{"formula": "a-SiN:H with 20 at.% H (Si44N62H26 model)", "case": "reaction Si-N + H2 → Si-H + H-N of one molecule with one Si-N bond, at one 1.71 Å bond picked as typical, with the attacked Si bonded to 4 N, and the leaving N to 3 Si at angles of 117° and 126° to the bond", "xc": "PBE0-D3(BJ) on r2SCAN+rVV10 geometries", "remark": "the glass is a bond-switching model; the attacked bond doesn't fully break", "computed transition-state band gap at Γ [eV]": 5.55, "computed zone-centre energy gap of the cell at the product geometry [eV]": 5.64}
{"formula": "a-SiC:H with 42 at.% H (modeled as Si40C44H60)", "case": "reaction Si-Si + H2 → Si-H + H-Si of one molecule with one Si-Si bond, at one 2.29 Å bond picked for a low transition state, with the attacked Si bonded to 2 C and 2 Si, and the leaving Si to 1 H, 2 C and 1 Si at angles of 94°, 107° and 116° to the bond", "xc": "r2SCAN+rVV10", "remark": "the glass is a bond-switching model", "computed band gap Eg at Γ of the pristine host (no molecule present) [eV]": 2.84, "computed Eg(Γ) of the cell in the reactant complex [eV]": 2.89, "computed transition-state band gap at Γ [eV]": 2.83, "computed zone-centre energy gap of the cell at the product geometry [eV]": 3.33}